First-principles data

Calculations on the (0001) surface of Li4Re2O9 in P-3c1 with DFT-r2SCAN yield an IE (semilocal DFT) of 5.87 eV and a depth of the conduction band minimum below the vacuum level in semilocal DFT of 3.24 eV.
Calculations on trigonal O9Sb2Zn4 (0001) in No. 165 with DFT-r2SCAN yield an IE (semilocal DFT) of 6.51 eV and a depth of the conduction band minimum below the vacuum level in semilocal DFT of 4.65 eV.
With DFT-r2SCAN, we obtain for tetragonal Li4O5Te (001) in No. 87 an IE (semilocal DFT) of 6.29 eV and a depth of the conduction band minimum below the vacuum level in semilocal DFT of 2.81 eV.
When SnO2 (P42/mnm) is measured, the ionisation energy is 7.9 eV (valence band maximum relative to vacuum) and the electron affinity is 4.5 eV. With DFT-r2SCAN, we obtain for rutile stannic oxide (110) an IE (semilocal DFT) of 8.26 eV and a depth of the conduction band minimum below the vacuum level in semilocal DFT of 6.49 eV.
With DFT-r2SCAN, we obtain for weberite-type calcium pyroantimonate (100) an IE (semilocal DFT) of 6.23 eV and a depth of the conduction band minimum below the vacuum level in semilocal DFT of 3.50 eV.